With MACE-MPA-0 (machine-learned potential), we obtain for Sn3Ge2Si7 (P3m1) (+2% biaxial strain in the (11-20) plane) an atomic volume of 25.0 A^3/atom.